Calculated properties

Q: What does r2SCAN, static, by perturbation theory give for δ-aluminium oxyhydroxide in Pmn2$_{1}$, no. 31?
A: The powder-averaged static SHG coefficient is 0.47 pm/V and the max. static d$_{eff}$ (all polarizations parallel) is 0.80 pm/V.

Q: What does r2SCAN+rVV10 give for Li$_{2}$S$_{2}$ (dilithium disulfide) in P6$_{3}$/mmc, no. 194?
A: The calculated E$_{P}$ at the smallest direct gap is 0.40 eV.